First-principles data

Calculations on CaAuSb (F-43m) with DFT-LDA yield an average DOS within approximately ±0.2 eV of the Fermi level of 0.071 states/eV per atom.
Calculations on Mo2CoNi (Pmmm) with DFT (PBE) yield an average DOS within approximately ±0.2 eV of the Fermi level of 0.772 states/eV per atom and an avg. Fermi velocity v_F of 3.548 10⁵ m/s.
Calculations on cubic Laves phase Al2La with r2SCAN meta-GGA yield an average DOS within approximately ±0.2 eV of the Fermi level of 0.561 states/eV per atom.
Calculations on TaSiC2 (R3m) with DFT (PBE) yield an average DOS within approximately ±0.2 eV of the Fermi level of 0.379 states/eV per atom and an avg. Fermi velocity v_F of 3.747 10⁵ m/s.
Calculations on YPd2Si2 (I4/mmm) with DFT-LDA yield an average DOS within approximately ±0.2 eV of the Fermi level of 0.494 states/eV per atom.
When unstrained Pd (Fm-3m) is measured, the plasma energy is 5.5 eV and the plasma energy is 6.5 eV (crystalline, Drude range up to 0.16 eV, damping 0.16 eV, optical). Calculations on Pd ((001) biaxial strain, ε = -3%) with PBE+SOC yield an average DOS within approximately ±0.2 eV of the Fermi level of 1.948 states/eV per atom, an avg. Fermi velocity v_F of 3.035 10⁵ m/s, an orientationally averaged unscreened plasma frequency of 7.405 eV, a ħω_p,ab of 7.510 eV, a ħω_p,c of 7.191 eV and a directionally averaged resistivity–mean free path product of 4.094 10⁻¹⁶ Ω m².
Calculations on TiS (P-6m2) with revTPSS (remark: doubtful) yield an average DOS within approximately ±0.2 eV of the Fermi level of 0.167 states/eV per atom.
Calculations on W3Ta2 (R-3m) with DFT (PBEsol) yield an average DOS within approximately ±0.2 eV of the Fermi level of 0.402 states/eV per atom, an orientationally averaged unscreened plasma frequency of 6.217 eV, a ħω_p,ab of 6.416 eV, a ħω_p,c of 5.799 eV, a directionally averaged resistivity–mean free path product of 10.75 10⁻¹⁶ Ω m² and a ρλ figure of merit for basal-plane transport of 10.20 10⁻¹⁶ Ω m².
With DFT (PBEsol), we obtain for W2BSi (P-6m2) an average DOS within approximately ±0.2 eV of the Fermi level of 0.584 states/eV per atom, an avg. Fermi velocity v_F of 3.848 10⁵ m/s, a G_VRH of 88.19 GPa, an aggregate Young's modulus Y (VRH) of 238.5 GPa, a second-order elastic constant C11 of 314.7 GPa and a second-order elastic constant C12 of 257.0 GPa.
Calculations on ZrMoN2 (P-6m2) with DFT (PBE) yield an average DOS within approximately ±0.2 eV of the Fermi level of 0.510 states/eV per atom and an avg. Fermi velocity v_F of 2.509 10⁵ m/s.
Calculations on fcc Ti with DFT-LDA yield an average DOS within approximately ±0.2 eV of the Fermi level of 1.663 states/eV per atom and an avg. Fermi velocity v_F of 3.585 10⁵ m/s.
With SCAN, we obtain for Hf2NbCN2 (I4mm) an average DOS within approximately ±0.2 eV of the Fermi level of 0.283 states/eV per atom.
Calculations on TaPd2 (Immm) with optB88-vdW yield an average DOS within approximately ±0.2 eV of the Fermi level of 0.598 states/eV per atom and an avg. Fermi velocity v_F of 5.130 10⁵ m/s.
Calculations on hexagonal PdTe ((0001) biaxial strain, ε = +0.75%) with r2SCAN meta-GGA yield an average DOS within approximately ±0.2 eV of the Fermi level of 0.492 states/eV per atom, an avg. Fermi velocity v_F of 5.960 10⁵ m/s, an orientationally averaged unscreened plasma frequency of 5.647 eV, a ħω_p,ab of 5.133 eV, a ħω_p,c of 6.556 eV and a directionally averaged resistivity–mean free path product of 10.31 10⁻¹⁶ Ω m².
Calculations on L12 ScGa3 (Pm-3m) with DFT-LDA yield an average DOS within approximately ±0.2 eV of the Fermi level of 0.424 states/eV per atom.
Calculations on NbC (P63/mmc) (lattice fixed to that of NbN) with DFT (PBE) yield an average DOS within approximately ±0.2 eV of the Fermi level of 0.549 states/eV per atom.